{"formula": "CaNiCuAs2", "sg": "I-4m2", "xc": "r2SCAN", "field gradient Vzz (Ca) [×10²¹ V/m²]": -0.39, "field gradient's asymmetry (Ca)": 0.00, "quadrupole coupling size (Ca) [MHz]": 0.381, "highest NQR line (Ca) [MHz]": 0.082, "field gradient Vzz (Ni) [×10²¹ V/m²]": 1.39, "field gradient's asymmetry (Ni)": 0.00}
{"formula": "HgVO3", "sg": "#2", "xc": "r²SCAN+rVV10", "field gradient Vzz (V) [×10²¹ V/m²]": -2.02, "field gradient's asymmetry (V)": 0.40, "quadrupole coupling size (V) [MHz]": 2.54, "highest NQR line (V) [MHz]": 0.535}